Within DD-PBE0 on HSE06 geometries, Zr on Si's site in beta-Si3N4 in P63/m (charge -1, spin 1/2, about Cs symmetry, nucleus: Si with 4 N at 1.65 to 1.75 Å, 3.06 Å from the atom with the most spin, mean of 2 alike) is found to have a Voronoi atomic spin population ρ of 0.012 electrons.